We ran r2SCAN on Cu2Ca2Si3 (Cmcm) and found that its unscreened Drude plasma frequency ħω_p is 3.68 eV, its lowest bare plasma energy over all polarisations is 2.86 eV, its lowest plasmon energy is 15.12 eV, its αs (opaque sample) is 53 %, its visible transmittance T_vis at a film thickness of 10 nm is 31 % and its hyperbolic window width is 0.00 eV. We ran r2SCAN+rVV10 shifted to the HSE06 gap on AgYCaSe3 (P21/m) and found that its calculated onset energy in excess of the band gap Eg is 0.65 eV, its direct absorption edge (α = 10 μm⁻¹) is 3.22 eV, its linear absorption coefficient (direct transitions, 589 nm) is 0.65 per μm and its photovoltaic efficiency limit of a 0.5 μm film from direct optical transitions is 14.3 %. When the Mössbauer signal from 193Ir nuclei in IrSrTeO6 (P-31c) is calculated with r2SCAN, the iridium isomer shift referenced to metallic iridium is -0.96 mm/s. We ran r2SCAN+rVV10 on CsTl4Sb2 (Cmmm) and found that its 5s orbital population per Sb atom (occupied states) is 1.7, its DOS-weighted average of E − EF over occupied Sb 5s states is -8.92 eV, its 5p orbital population per Sb atom (occupied states) is 3.5 and its DOS-weighted average of E − EF over occupied Sb 5p states is -2.28 eV. We ran r2SCAN on Al8YCa3 (P3m1) and found that its plasma energy ħω_p is 4.15 eV, its RMS Fermi velocity is 5.39 ×10⁵ m/s, its electrical resistivity times electron MFP is 16.5 ×10⁻¹⁶ Ω m², its lowest free-carrier plasma energy is 4.07 eV, its largest principal plasma frequency is 4.31 eV and its product of bulk resistivity and mean free path (ρ0λ) along the optimal axis is 15.1 ×10⁻¹⁶ Ω m². When NpULi2N4 (I-4m2) is calculated with r2SCAN, the mean Bader atomic volume of lithium is 3.5 Å^3, the mean Bader atomic volume of uranium is 15.5 Å^3, the mean Bader atomic volume of neptunium is 17.1 Å^3 and the mean Bader atomic volume of nitrogen is 16.5 Å^3. When BaPd3Ag2 (P6/mmm) is calculated with r2SCAN, the shear elastic modulus is 39.1 GPa, the elastic modulus is 103 GPa, the Poisson's ratio is 0.31, the density ρ is 9.10 g/cc, the B is 91.2 GPa and the universal anisotropy is 0.15. We ran r2SCAN on SrZn2Ga (Amm2) and found that its L* is 79, its redness (a*) is 1, its yellowness (b*) is -4 and its chroma in the CIE L*a*b* colour space is 4. We ran r2SCAN on Hf2NbGa2 (P4/mbm) and found that its magnitude of the spin contribution to the niobium magnetic moment in the presence of SOC is 0.50 Bohr magnetons. When Be2Ge2AsP3 (C2) is calculated with HSE06, the calculated band-gap energy is 1.48 eV. We ran r2SCAN on ZrSc4N5 (Immm) and found that its interband contribution to ε2 at 0.5 eV is 14, its interband contribution to ε2 at 0.75 eV is 5.1, its interband contribution to ε2 at 1 eV is 1.9, its interband contribution to ε2 at 1.25 eV is 0.92, its interband contribution to ε2 at 1.5 eV is 0.50 and its interband contribution to ε2 at 2 eV is 0.24. We ran r2SCAN on Na2Y3(TeO3)4Cl3 (C2/c) and found that its electron effective mass mn* (density of states) is 2.3 m₀, its Nc at 300 K is 8.8e+19 cm⁻³, its energy separation to the next conduction band is 0.00 eV, its mh* is 3.4 m₀, its density of states effective mass of holes is 5.3 m₀ and its NV (300 K) is 3.1e+20 cm⁻³.